Computed values

BaAg$_2$As$_2$ (space group I4/mmm) | PBEsol | calculated band gap 0.00 eV
Bi$_2$O$_2$Se (space group I4/mmm), (101) surface plane, 3.7 Å thick film | PBE+D3(BJ) | calculated band gap 1.57 eV
BiSbSe$_3$ (space group R3m), ultrathin sheet, 2-layer | HSEsol | calculated band gap 0.78 eV
Si3GeSn2 (space group Imm2), (100) surface, 6.2 Å film, hydrogen-capped | HSE06 | calculated band gap 1.59 eV
Mg$_3$P$_2$ (space group Pn$\bar{3}$m), (111) surface plane, 3.5 Å thick film | PBE0@PBE | calculated band gap 2.76 eV [measured: bulk Mg3P2 (Ia-3): band gap = 1.6 eV (approximate value)]
MgZnO2 (space group P3m1), (11-20) surface, 6.5 Å film | HSE06@PBE | calculated band gap 4.00 eV [measured: Mg0.5Zn0.5O (alloy): band gap = 4.5 eV (film, metastable solid solution)]
wurtzite ZnS, (11$\bar{2}$0) surface plane, 3.8 Å thick film | PBE | calculated band gap 3.10 eV [measured: bulk ZnS (2H, P63mc): band gap = 3.89 eV]
ZrSeS$_2$ (space group Pm), ultrathin sheet, 1 monolayer | rev-vdW-DF2 | calculated band gap 0.85 eV